DFT results

r²SCAN gives SrFe5Ni4Si4 [#140] a largest atomic magnetic moment of 2.59 Bohr magnetons, a magnetization of 0.00 T, an absolute spin polarisation at the Fermi level of 0.00 % and a FM stabilisation energy against the most favourable competing order of -14 meV per magnetic atom.

r²SCAN predicts that Ta2Fe6C [#139] has a largest atomic magnetic moment of 2.82 Bohr magnetons, a magnetization of 1.44 T, an absolute spin polarisation at the Fermi level of 35 % and a FM stabilisation energy against the most favourable competing order of 76 meV per magnetic atom.

r²SCAN gives Mn3CSb [#166] a largest atomic magnetic moment of 3.11 Bohr magnetons, a magnetization of 0.00 T, an absolute spin polarisation at the Fermi level of 0.00 % and a FM stabilisation energy against the most favourable competing order of -185.2 meV per magnetic atom.

r²SCAN predicts that TaCrC [#8] has a largest atomic magnetic moment of 3.29 Bohr magnetons, a magnetization of 0.00 T and an absolute spin polarisation at the Fermi level of 0.00 %.

r2SCAN+rVV10 predicts that Cr2SnBi4 [#164] has a largest atomic magnetic moment of 3.15 Bohr magnetons, a magnetization of 0.00 T and an absolute spin polarisation at the Fermi level of 0.00 %.

r²SCAN gives Sc2AlN3 [#156] (remark: the magnetic order is undecided) a largest atomic magnetic moment of 0.40 Bohr magnetons, a magnetization of 0.01 T and an absolute spin polarisation at the Fermi level of 20 %.

r2SCAN+rVV10 gives Mn2Sc2S5 [#8] a largest atomic magnetic moment of 4.31 Bohr magnetons, a magnetization of 0.00 T and a FM stabilisation energy against the most favourable competing order of -51 meV per magnetic atom.

r2SCAN+rVV10 gives Fe2SiO3Se [#14] a largest atomic magnetic moment of 3.27 Bohr magnetons, a magnetization of 0.00 T and a FM stabilisation energy against the most favourable competing order of -176 meV per magnetic atom.

r²SCAN gives La3NiO4 [#164] (remark: the magnetic order is undecided) a largest atomic magnetic moment of 0.24 Bohr magnetons, a magnetization of 0.01 T, an absolute spin polarisation at the Fermi level of 25 % and a FM stabilisation energy against the most favourable competing order of 1 meV per magnetic atom.

r²SCAN gives Mn(N2H4)(SO4) [#56] a largest atomic magnetic moment of 4.24 Bohr magnetons, a magnetization of 0.00 T and a FM stabilisation energy against the most favourable competing order of -6 meV per magnetic atom.

r2SCAN+U gives Ni2HfO4 [#141] a largest atomic magnetic moment of 1.68 Bohr magnetons, a magnetization of 0.66 T and a FM stabilisation energy against the most favourable competing order of 0.7 meV per magnetic atom.

r²SCAN predicts that Co6RhPt [P4/mmm] has a largest atomic magnetic moment of 2.14 Bohr magnetons, a magnetization of 1.60 T, an absolute spin polarisation at the Fermi level of 59 % and a FM stabilisation energy against the most favourable competing order of 185 meV per magnetic atom.